First-principles data

Task: estimate the DFT (PBEsol) result for Ca4Mg2BiAsSb2 in Pm.
Answer: mean first-shell distance at the Ca site 3.376 angstrom

Q: What does HSE06 hybrid DFT give for CaCO3 in C2/m?
A: The mean first-shell distance at the Ca site is 2.667 angstrom.